1. ZrSnSe4 (P2/m, #10), temperature: 300: Boltzmann equation in r²SCAN+rVV10 (remark: without scattering by electrons) directionally averaged lattice thermal conductivity κL at 300 K from the r2SCAN phonon BTE 2.20 W/(m·K), κ_lat along the lowest-conductivity axis (T = 300 K, r2SCAN+rVV10) 0.79 W/(m·K), anisotropy factor κ_lat(max)/κ_lat(min) at T = 300 K from the BTE with the r2SCAN meta-GGA 4.76
2. Cu2Ga2Te3S (Fmm2): an independent-particle absorption spectrum (r²SCAN, shifted to HSE06's gap) theoretical optical absorption edge minus bandgap 0.36 eV, refractive-index anisotropy at 589 nm 0.650, real part of the complex refractive index at 589 nm 3.42
3. UNi8 (I4/mmm, #139): r2SCAN meta-GGA theoretical VBM–CBM gap 0.00 eV
4. Sr5Si2P (I4/mcm): r2SCAN meta-GGA shear modulus 26 GPa, Young's modulus 63 GPa
5. GaAl2N3 (Cmc21, #36): r2SCAN meta-GGA ε_inf 4.57, lowest optical phonon frequency at Γ 183 cm^-1, max. Gamma-point phonon frequency (incl. LO/TO splitting) 876 cm^-1, mean infrared-active phonon frequency 592 cm^-1
6. Hg2BeTe3 (Cmc21, #36): HSE06 hybrid DFT theoretical smallest direct band-gap energy Eg,dir 1.22 eV
7. C40 TiSi2 (P6222): r2SCAN meta-GGA net spin moment 0.00 μB/atom
8. CaLaGa3S7 (P21, #4): r²SCAN+rVV10 shear modulus 24 GPa, Young's modulus 62 GPa